Computed values

GGA-PBEsol gives a neutral aluminum vacancy defect (Vac_Al) (next to 3 Al, 12 Co and 1 Ta) in ordered Ta₀.₅Nb₀.₅Co₄Al (P3m1) (36-atom supercell) a density of states within about 0.4 eV of the Fermi level of 1.255 states/eV per atom, a spin polarisation near the Fermi level of -12.91 %, a net spin moment of the cell of 10.56 μB and a largest spin moment on one atom of 0.941 μB.
HSE gives a neutral B vacancy in Sc2Ir5B4 (Fmmm) (33-atom cell) a density of states within about 0.4 eV of the Fermi level of 0.180 states/eV per atom.
r²SCAN predicts that an aluminum dopant on a zinc site (Al_Zn) in KLiZnO₂ (C2/m) (substituted fraction x = 1/6) has a substitution energy of -1.93 eV.
r²SCAN predicts that a (11-20) film of FrCrSe2 (about 8 Å thick (on the ordered crystal's own axes), with Cs for the outermost Fr) has an electron affinity of 2.81 eV.
HSE predicts that the (101̄0) surface plane of Rh₂Au₃Zn₄ (P3̄m1) (11.1-Å-thick slab) has a work function of 4.63 eV.
r²SCAN gives Fe₅Co (P3̄m1) a lattice constant a of 2.432 Å and a lattice constant c of 23.13 Å.
HISS gives the (010) surface of NbCrTe5 (P21/m) (9.3 Å film) a largest spin moment on one atom of 3.644 μB.
PBEsol+DMFT predicts that a neutral vanadium vacancy defect (Va_V) in VRh₂Ga (I4/mmm) (32-atom supercell) has a largest lasting moment of a d shell in the paramagnet of 0.421 μB and a largest instantaneous moment of a d shell of 1.826 μB.
mBEEF predicts that Sn3Ge3Si (Cm) has a density of states within about 0.4 eV of the Fermi level of 0.043 states/eV per atom.
GGA-PBEsol gives Pd substituting for Cu in Zr4CuAs (P4/mcc) (1 in 4) a density of states within about 0.4 eV of the Fermi level of 0.877 states/eV per atom.
optPBE-vdW gives the (112̄0) surface plane of YScCu₂O₄ (P3̄m1) (5.0-Å-thick slab) an electron affinity of 2.45 eV.
MACE-MPA-0 (machine-learned potential) gives PdPt₃Te₇Se (P1) a bulk modulus of 71 GPa.
GGA-PBEsol gives Sn substituting for Mg (12-fold site) in MgB7 (C2/m) (1 in 8) a substitution energy of 5.24 eV.
r²SCAN predicts that Ga substituting for Sn (next to 2 Au, 3 Cu and 6 U) in U2CuAuSn2 (P-6m2) (25% Ga) has a density of states within about 0.4 eV of the Fermi level of 0.872 states/eV per atom, a spin polarisation near the Fermi level of 47.29 %, a net spin moment of the cell of 12.34 μB and a largest spin moment on one atom of 2.475 μB.
PBEsol+D3(BJ) gives Cs6P2Se5S (Cm) (remark: doubtful: it includes the strain energy of another functional's geometry) a formation energy of -0.92 eV/atom.
LDA predicts that a tin dopant on a gallium site (Sn_Ga) in ordered In₀.₇₅Ga₀.₂₅Te₀.₂₅Se₀.₇₅ (R3m) (substituted fraction x = 1/4) (remark: doubtful: the moment doesn't fit the electron count, so bands are partly filled on this k-mesh) has a net spin moment of the cell of 0.674 μB and a largest spin moment on one atom of 0.171 μB.
N12-SX gives In₁₂Ga₁₂PN₁₉As₄ (P3m1) a computed gap between filled and empty levels of 0.000 eV.
LDA gives Ge₂SiC (R3m) a density of states within about 0.4 eV of the Fermi level of 0.142 states/eV per atom.
r²SCAN predicts that a zirconium dopant on a niobium site (Zr_Nb) in NbMo₄ (I4/m) (substituted fraction x = 1/5) has a lattice constant a of 7.129 Å, a lattice constant c of 3.179 Å, a mean distance from the doped site to its 8 nearest neighbours of 2.807 Å and a change in volume per atom of 0.731 %.
PET-OMat-S (machine-learned potential) predicts that a titanium dopant on a tantalum site (Ti_Ta) in D022 TaPd₃ (substituted fraction x = 1/9) has a substitution energy of -0.69 eV.
HSE predicts that Y₂Cu₂Te (P6̄m2) has a density of states within about 0.4 eV of the Fermi level of 0.525 states/eV per atom.
HSE predicts that a sulfur dopant on an oxygen site (S_O) in Y₂BiO₂ (I4/mmm) (substituted fraction x = 1/10) has a density of states within about 0.4 eV of the Fermi level of 0.116 states/eV per atom.
optB88-vdW predicts that HfTaGe (I4/mmm) has a density of states within about 0.4 eV of the Fermi level of 0.480 states/eV per atom.
WC predicts that a thin (110)-oriented layer of Fe₄PtNi (about 8 Å thick, orientation given in the ordered crystal's axes, with ruthenium in place of the outermost iron) has a density of states within about 0.2 eV of the Fermi level of 1.275 states/eV per atom, a spin polarisation near the Fermi level of -9.74 % and a largest spin moment on one atom of 2.456 μB.